Simulation summary

gas-phase oxidative addition Rh(C2H4)2(acac) + H2 → RhH2(C2H4)2(acac), acac: acetylacetonate / ωB97M-V//ωB97X-D3(BJ) (remark: this method missed its lab check on transition metals' reaction enthalpies) / H(products) − H(reactants) at 298 K 28.3 kJ/mol / ΔrG(100 °C, 1 bar) 69.6 kJ/mol / ΔrG(200 °C, 1 bar) 81.1 kJ/mol / ΔrG(300 °C, 1 bar) 92.8 kJ/mol / ΔrG(400 °C, 1 bar) 104.6 kJ/mol
the gas-phase reaction Ir(EtCp)(CO)2 → Ir(EtCp)(CO) + CO / r²SCAN+rVV10//PBE0-D3(BJ) (remark: not checked against measurements; a ground state's spin is unsure) / 298 K enthalpy of reaction 297.3 kJ/mol